{"formula": "Al2NP", "sg": "R3m", "case": "neutral vacancy on the Al sublattice (V_Al) (4-fold site), 52-atom cell, from the pure elements", "xc": "LDA", "remark": "doubtful: it includes the strain energy of another functional's geometry", "E_form [eV]": 1.90}
{"formula": "sodium calcium tin bromide (Na2CaSnBr6)", "sg": "R3", "case": "neutral vacancy on the Na sublattice (V_Na) (site 1 of 2), 30-atom cell, from the pure elements", "xc": "GGA-PBEsol", "E_form [eV]": 3.41}
{"formula": "MnVP2O8F2", "sg": "P-1", "case": "neutral O self-interstitial (O_i), 28-atom cell, from the pure elements", "xc": "HSE06", "E_form [eV]": 2.18}
{"formula": "Pb4S3Se", "sg": "Cmmm", "case": "neutral antisite Se on the S sublattice (Se_S) (site 2 of 2), 32-atom cell, from the pure elements", "xc": "HSE06", "remark": "doubtful: it includes the strain energy of another functional's geometry", "E_form [eV]": -0.08}
{"formula": "intermetallic CaMg2Au2", "sg": "P4/mmm", "case": "neutral antisite Au on the Ca sublattice (Au_Ca), 30-atom cell, from the pure elements", "xc": "PET-OMAD-S (machine-learned potential)", "remark": "doubtful: the cell's symmetry or starting geometry may have kept it from a lower structure", "E_form [eV]": 2.57}
{"formula": "GeC", "sg": "P2/m", "case": "neutral O interstitial defect (O_i), 32-atom cell, Ge-rich", "xc": "vdW-DF-cx", "remark": "doubtful: it includes the strain energy of another functional's geometry", "E_form [eV]": -1.75}
{"formula": "Hf5Nb3CN7", "sg": "Pm", "case": "neutral C interstitial, 32-atom cell, from the pure elements", "xc": "r²SCAN", "E_form [eV]": 4.66}
{"formula": "Mg2Zn3S4Se", "sg": "Cm", "case": "neutral vacancy on the S sublattice (V_S) (site 3 of 4), 30-atom cell, from the pure elements", "xc": "GGA-PBEsol", "remark": "doubtful: it relaxed to a cell whose proportions differ from the given one's by over 8%", "E_form [eV]": 3.78}
{"formula": "Sc5As4Se", "sg": "I4/m", "case": "neutral vacancy on the Sc sublattice (V_Sc) (next to 4 As and 2 Se), 30-atom cell, from the pure elements", "xc": "PET-OMAD-S (machine-learned potential)", "E_form [eV]": 3.82}
{"formula": "Mg4STe3", "sg": "Pmm2", "case": "neutral antisite Te on the S sublattice (Te_S), 32-atom cell, from the pure elements", "xc": "GGA-PBEsol", "E_form [eV]": 1.06}
{"formula": "Nb14VSn", "sg": "P4/mmm", "case": "neutral Nb vacancy (site 2 of 5), 32-atom cell, from the pure elements", "xc": "vdW-DF2", "remark": "doubtful: it includes the strain energy of another functional's geometry", "E_form [eV]": 1.36}
{"formula": "gallium aluminum nitride (GaAl5N6)", "sg": "Amm2", "case": "neutral vacancy on the N sublattice (V_N) (site 5 of 6), 48-atom cell, from the pure elements", "xc": "HSE06", "remark": "doubtful: it includes the strain energy of another functional's geometry", "E_form [eV]": 5.79}